SnGe2SiO8 (P2/m), neutral Ge vacancy, 48-atom cell | DFT-PBEsol (remark: doubtful: the moment doesn't fit the electron count, so bands are partly filled on this k-mesh) | net spin magnetization integrated over the cell 3.782 μB | maximum site-projected spin moment 0.448 μB